First-principles data

rock-salt SnSe [Fm-3m, #225], uniaxially strained by +2.4% along [110], zero transverse strain by DFT (LDA) (remark: doubtful; without LO-TO splitting) → highest zone-center phonon frequency 35 cm-1
ZrNiGe half-Heusler, +3% (001) biaxial strain by DFT-r2SCAN (remark: without LO-TO splitting) → highest zone-center phonon frequency 243 cm-1